Computed values

1. monoclinic ZrO2, Sc-Ge pair (Sc_Zr–Ge_Zr), charge 0, spin 1/2, about C1 symmetry, nucleus: Zr with 7 O at 2.08 to 2.22 Å, 3.17 Å from the atom with the most spin: HSE (remark: a lower, rearranged state exists; the isotropic part lacks core polarization) axial ⁹¹Zr hyperfine coupling b (A∥ = a + 2b) 0.25 MHz
2. ordered Hf0.5Zr0.5O2 [Pc], Mn substituting for Hf, polar orthorhombic phase, Hf and Zr in alternate (001) planes, charge +1, spin 2, about C1 symmetry, nucleus: Zr with 7 O at 2.02 to 2.33 Å, 3.28 Å from the atom with the most spin: r2SCAN on HSE06 geometries (remark: hardly checked against measurements for such a metal; a state with opposed spins is lower; the ground state is unsure; the isotropic part lacks core polarization; in a test radical the isotropic part was over 25% off the all-electron value) axial ⁹¹Zr hyperfine coupling b (A∥ = a + 2b) -0.43 MHz